GGA-PBEsol gives TiTaGe2Si2 (F222) an energy of formation of -0.50 eV/atom.
r²SCAN predicts that Lu$_2$PtCoC$_2$ (No. 47) (remark: doubtful: it includes the strain energy of another functional's geometry) has an energy of formation of -0.58 eV/atom.
GGA-PBEsol predicts that NbN (No. 225) has an energy of formation of -1.20 eV/atom. In the lab, NbN (phase not stated) shows a formation enthalpy of -59 kcal/mol (298 K).
GGA-PBE predicts that RuNiCu$_2$ (No. 8) has an energy of formation of 0.19 eV/atom.